DFT results

At the PBEsol level, KNaTaNbO6 [Pmmm] (remark: doubtful: the cell and its end members may not have kept one structure) shows an enthalpy of mixing ΔH_mix from the P4/mmm end members KNaNb₂O₆ and KNaTa₂O₆ of 0.312 meV atom⁻¹.